Computed values

* tetragonal Ru$_4$ZrSi$_3$ (space group P4/mmm): PBEsol formation energy -0.73 eV per atom
* tetragonal Cu$_2$RuW (space group I4/mmm): PBEsol formation energy 0.24 eV per atom
* Ge3Si2C3 (space group Fmm2): WC (remark: doubtful: it includes the strain energy of another functional's geometry) formation energy 0.32 eV per atom
* tetragonal In$_3$AgLa (space group I4mm): MACE-MPA-0 (machine-learned potential) formation energy -0.37 eV per atom
* rhombohedral ZnBe$_4$Se$_5$ (space group R3m): SCAN (remark: doubtful: it includes the strain energy of another functional's geometry) formation energy -0.88 eV per atom
* tetragonal Ga$_3$MgSr (space group I$\bar{4}$m2): PBEsol formation energy -0.42 eV per atom
* cubic ZnIrFeTi (space group F$\bar{4}$3m): LDA formation energy -0.45 eV per atom
* tetragonal SnNbBa$_2$O$_6$ (space group P4/mmm): HSE06 formation energy -2.55 eV per atom
* Mg2HgTe3 (space group Cc): PBEsol+D3 formation energy -0.55 eV per atom
* Cu2AgVTe4 (space group #111): r2SCAN formation energy -0.28 eV per atom
* rhombohedral PbSn$_3$Mo$_4$O$_{16}$ (space group R3): HSE06 formation energy -1.75 eV per atom
* rhombohedral Al$_2$CaAs$_2$ (space group R$\bar{3}$m): PBEsol formation energy -0.66 eV per atom